Calculated properties

Task: estimate the rVV10 result for CaCuPtSi₂ (I-4m2, #119) (+2.4% biaxial strain in the (001) plane).
Answer: N(E) within ~0.2 eV of EF 0.444 states/eV per atom, strain energy per atom 7.934 meV/atom and average in-plane normal stress (+ tensile, − compressive) 3.039 GPa